Computed values

With DFT-PBEsol, we obtain for Sc₄RuAu₂Ga (space group R-3m) an enthalpy of formation of -0.72 eV per atom. Calculations on Y2Sc2O (space group P4/mmm) (at 2 GPa) with LAK yield a mean density of states in a window of roughly ±0.2 eV centred on EF of 0.951 states/eV per atom.